First-principles data

compound  space group  case  theory  remark  result  observed
indium gallium telluride (InGaTe2)  -  Te_Ga^0 defect in a sheet, 36-atom simulation cell  r²SCAN+D3(BJ)  doubtful  work function 4.72 eV  -
InSbGeTe4  R3m, #160  freestanding sheet, 1-layer  SCAN  doubtful  ionization energy 4.88 eV  -
hafnium tantalum tin sulfide (HfTaSn2S8)  C2/m, #12  Al_Sn defect, 1-in-4 replacement  HSE06+D3(BJ)  -  density of states within about 0.4 eV of the Fermi level 0.197 states/eV per atom  -
yttrium indium nitride (Y2InN)  Cmcm, #63  -  r²SCAN+SOC  doubtful: it includes the strain energy of another functional's geometry  formation energy -1.23 eV/atom  -
cubic perovskite SrFeO3  Pm-3m  Nb substituting for Sr, 1 in 8  MVS  doubtful  spin polarisation near the Fermi level 53.52 %  -
Pd-Au compound PdAu  Pmma, #51  (100)-oriented surface, d_slab = 9.3 Å  HSE06  -  computed band gap 0.00 eV  -
Ir2Ni  I4/mmm  (001) surface, 21.6 Å film  WC  -  density of states within about 0.2 eV of the Fermi level 1.387 states/eV per atom  -
Y-Mn-Ni compound YMnNi4  F-43m, #216  -  optB88-vdW  -  density of states within about 0.4 eV of the Fermi level 0.858 states/eV per atom; spin polarisation near the Fermi level -34.09 %; largest spin moment on one atom 3.987 μB  -
CrV2WN4  P-6m2  neutral N vacancy (next to 3 Cr and 3 V), 32-atom cell  r2SCAN  -  mean outward shift of the defect site's first shell of neighbours 0.025 Å; largest shift of a host atom 0.140 Å  -
manganese disulphide  -  freestanding sheet  r2SCAN  -  ionization energy 6.02 eV  -
yttrium germanide (Y5Ge3)  P6_3/mcm, #193  Sc_Ge defect, Sc doping level: 8.33%  HISS  -  density of states within about 0.4 eV of the Fermi level 0.496 states/eV per atom  -
Hf2ZnN  R-3m  -  PBEsol  -  elastic constant C13 102.7 GPa; elastic constant C33 233.0 GPa; elastic constant C44 90.30 GPa; Poisson's ratio (Hill average) 0.261; longitudinal speed of sound in a polycrystal 4.742 km/s; transverse speed of sound in a polycrystal 2.696 km/s  -
In6NPAs4  Pm, #6  V_As^0 defect (site 2 of 4), 24-atom cell, chemical potentials of the pure elements  PBEsol  -  formation energy 1.90 eV  -
Ta-W compound Ta8W  I4/mmm, #139  N_i^0 defect, 27-atom simulation cell  optB88-vdW  -  density of states within about 0.4 eV of the Fermi level 1.032 states/eV per atom  -
cesium magnesium chloride (Cs2MgCl4)  I4/mmm, #139  (100)-oriented surface, d_slab = 10.1 Å  PBEsol  -  electron affinity 1.41 eV  -
barium platinum telluride (BaPtTe)  P6_3/mmc, #194  (11-20)-oriented surface, d_slab = 9.2 Å  HSE12  -  ionization energy 3.39 eV  -
D022 InPd3  -  Ni_In defect, 1-in-8 replacement  r2SCAN  -  lattice constant a 4.066 Å; lattice constant c 7.630 Å; mean distance from the doped site to its 12 nearest neighbours 2.765 Å; change in volume per atom -1.331 %  -
lithium tantalum oxide (Li2TaO3)  C2/m, #12  V_Ta^0 defect, 36-atom cell, chemical potentials of the pure elements  r2SCAN  -  formation energy -0.64 eV  -
zinc tin trioxide  R32, #155  F_i^0 defect, 40-atom cell, chemical potentials of the pure elements  HSE06  doubtful: it includes the strain energy of another functional's geometry  formation energy 2.07 eV  -
Hf4Fe  I4/m  (100) surface, 11.5 Å film  LDA  -  density of states within about 0.2 eV of the Fermi level 1.181 states/eV per atom; largest spin moment on one atom 0.001 μB  -
Al8PAs5Sb2  Pm  neutral Sb vacancy (site 2 of 2), 64-atom cell  r2SCAN  -  mean outward shift of the defect site's first shell of neighbours -0.275 Å; largest shift of a host atom 0.662 Å  -
Ba-Au-Ga-Al compound Ba2AuGa3Al4  P-4m2, #115  Al_Ga^0 defect (5-fold site), 30-atom cell, chemical potentials of the pure elements  PET-OMat-S (machine-learned potential)  -  formation energy 0.36 eV  -
rock-salt AgBr  Fm-3m  -  HSE06@PBE  -  computed band gap 1.94 eV  band gap = 2.68 eV
Mg3Cd4S4Se3  P1  P substituting for S (next to 1 Cd and 3 Mg), 1 in 8  WC  -  net spin moment of the cell 1 μB; largest spin moment on one atom 0.587 μB  -
rocksalt lead monotelluride  Fm-3m, #225  Ti_Pb defect, 1-in-16 replacement  LDA  doubtful: the moment doesn't fit the electron count, so bands are partly filled on this k-mesh  net spin moment of the cell 1.513 μB; largest spin moment on one atom 1.481 μB  -
yttrium aluminum antimonide (Y6AlSb2)  P-62m, #189  (10-10)-oriented surface, d_slab = 14.1 Å  PBEsol  -  density of states within about 0.2 eV of the Fermi level 1.406 states/eV per atom  -
Fe-Ir-Pt compound FeIrPt6  I4/mmm, #139  (100)-oriented surface, d_slab = 9.6 Å  PBEsol  -  density of states within about 0.2 eV of the Fermi level 1.125 states/eV per atom; spin polarisation near the Fermi level 11.47 %; largest spin moment on one atom 3.286 μB  -
VCsP2S7  C2, #5  -  r2SCAN  -  formation energy -0.80 eV/atom  -
strontium telluride (SrTe2)  I4/mcm, #140  (100)-oriented surface, d_slab = 13.8 Å  r2SCAN  -  surface energy 0.43 J/m2  -
LiAlTe2  I-42d  Ga substituting for Al, 1 in 16  MACE-MPA-0 (machine-learned potential)  -  substitution energy 0.37 eV  -
MgScCrS4  Imma  neutral Cr-on-Mg antisite, 28-atom cell  B3LYP  -  computed widest gap near the Fermi level 1.661 eV; computed gap between filled and empty levels 1.661 eV; net spin moment of the cell 16 μB; largest spin moment on one atom 3.422 μB  -
Zn8Se3Te5  Cm, #8  Bi_Te defect (site 5 of 5), Bi doping level: 5%  HSE06  -  computed widest gap near the Fermi level 1.223 eV; computed gap between filled and empty levels 0.000 eV  -